DFT results

DFT (r2SCAN) gives Ga1 N1 Si1 Sr2 (P21/m) (remark: doubtful: the gap is so narrow that the bands may be inverted) a mean electron effective mass of 0.56 electron masses.
DFT (r2SCAN) gives Ge1 Mg2 O8 Sn2 (C2/m) a mean electron effective mass of 0.32 electron masses.
DFT-PBEsol gives Ag2 Mg1 S4 Si1 (I-42m) a mean electron effective mass of 0.22 electron masses.
vdW-DF-cx gives Cl1 I2 Li3 (Imm2) a mean electron effective mass of 0.40 electron masses.
DFT (r2SCAN) predicts that Cd1 Mg3 P3 Rb1 (Pmm2) has a mean electron effective mass of 0.39 electron masses.
DFT-PBEsol gives SrCaIn2Al2Te4Se4 (P2) a mean electron effective mass of 0.21 electron masses.
DFT (r2SCAN) gives In2 La2 Se5 Te1 Zn2 (Pm) a mean electron effective mass of 0.32 electron masses.
r2SCAN+D3(BJ) gives a sheet of CrS2 (R3m) (1 layer) a mean electron effective mass of 0.83 electron masses.